We ran transition-state theory on HSE06-D3(BJ)//r2SCAN+rVV10 on the reaction AsH2C(CH3)3(g) → AsHC(CH3)3* + H* (dissociative adsorption) at the two atoms of the upper terrace's last dimer (bare Si and bare Si) on bare Si(001)-(2×1) surface with rebonded SB steps (in-plane supercell area 4.73 nm²) (remark: r2SCAN+rVV10 missed its lab check on barriers; a bare dimer is flat rather than buckled in some state; other bonds change too; the steps were kept buckled, though a level form with spins is lower in some methods) and found that its log10 of the rate coefficient in s⁻¹ for crossing the barrier out of the adsorbed state at 400 °C is 6.1, its log10 of the rate coefficient in s⁻¹ for crossing the barrier out of the adsorbed state at 600 °C is 7.6, its log10 of the rate coefficient in s⁻¹ for crossing the barrier out of the adsorbed state at 800 °C is 8.6 and its log10 of the rate coefficient in s⁻¹ for crossing the barrier out of the adsorbed state at 1000 °C is 9.3.
We ran LAK ΔSCF on r2SCAN geometries on an In atom (neighbours O at 2.09, 2.13, 2.15, 2.24, 2.25 and 2.26 Å; nearest metal Ga at 2.89 Å; 2.22 Å from the defect) at an O vacancy (charge +2; the missing O was bonded to 3 In; nearest metals In at 2.2 Å, In at 2.3 Å, In at 2.4 Å, Zn at 2.8 Å and Ga at 3.4 Å) in a-InGaZnO4 (cooling rate 3 K/ps) (remark: not checked against measurements; a learned potential made the glass; includes a lasting rearrangement of the glass; without the cell's charged background, about 0.2 eV higher per unit of positive charge) and found that its In 3d XPS binding energy shift vs. the mean over In atoms in the defect-free film is -0.01 eV.
When the gas-phase reaction Ru(tmm)(CO)2 + HOSiH2OSiH2OH → RuH(OSiH2OSiH2OH)(tmm)(CO)2 (second reactant: a molecular model of a pair of neighbouring silanols; surface modeled: silica; tmm: trimethylenemethane) is calculated with r2SCAN-D4//ωB97X-D3(BJ) (remark: not checked against measurements; a proton relay through the neighboring OH wasn't searched, and can be far lower), the enthalpy barrier at 298 K with respect to the free reactants on the triplet potential energy surface is 181.1 kJ mol⁻¹.
We ran r2SCAN on the fcc Cu(111) / Nb-terminated A15 Nb3Al(001) junction (listed from the bottom up, matched at 15:3 surface cells, strained by up to 1.7%, each crystal's close-packed rows turned from the last one's by 16°) (remark: this method missed its lab check; an idealized interface) and found that its W_ad (Nb3Al on Cu) is 3.32 J/m².